Calculated properties

Q: What does r2SCAN+rVV10 give for BaIr₂Sn₂ in P4/nmm?
A: The formation energy from the elements is -0.49 eV atom⁻¹.

Task: estimate the r2SCAN+rVV10 result for Al₅As₃Se₃ in Cm.
Answer: formation energy from the elements -0.76 eV atom⁻¹

Q: What does r²SCAN give for Ba4LaAu7F32 in P1?
A: The formation energy from the elements is -2.36 eV atom⁻¹.

Task: estimate the r²SCAN result for NaBaAlH₆ in F4̄3m.
Answer: formation energy from the elements -0.41 eV atom⁻¹

Q: What does r²SCAN give for Y₂CoGe₆ in Fm3̄m?
A: The formation energy from the elements is -0.23 eV atom⁻¹.

Q: What does r2SCANh give for MgZn₁₅Si₈O₃₂ in C2?
A: The formation energy from the elements is -2.33 eV atom⁻¹.

Q: What does HSE06 give for gamma-CuMoO4 in P-1?
A: The formation energy from the elements is -1.51 eV atom⁻¹.

Task: estimate the r²SCAN result for C15 SrPt₂.
Answer: formation energy from the elements -0.95 eV atom⁻¹